First-principles data

| compound | symmetry | system | functional | remark | result |
|---|---|---|---|---|---|
| beta-silicon nitride | P63/m | phosphorus-carbon pair (P_Si–C_Si), charge 0, spin 1/2, about C1 symmetry, nucleus: Si with 4 N at 1.75 to 1.78 Å, 2.99 Å from the atom with the most spin | r2SCAN on HSE06 geometries | the isotropic part lacks core polarization | ²⁹Si Fermi contact term -70.3 MHz; ²⁹Si anisotropic HFCC A_aniso (A∥ = A_iso + 2A_aniso) -4.02 MHz |
| amorphous phase of HfSiO4 | - | reaction Si-O + H2O → Si-OH + H-O of one molecule with one Si-O bond, scission of a representative 1.62 Å bond, with 4 O around the attacked silicon and 2 Si subtending 140° at the leaving oxygen | transition-state theory on r2SCAN+rVV10 | not checked against measurements; a learned potential made the glass; other bonds change too; may be several orders of magnitude too high; the search is unsure in glasses with a metal; the highest of 2 saddles; includes the molecule's move from another atom, where it may react more easily; rough, as the saddle's unstable mode wasn't resolved; no tunnelling or back reaction | log10 of the first-order rate constant in s⁻¹ at 25 °C for a molecule adjacent to the bond -34.3 |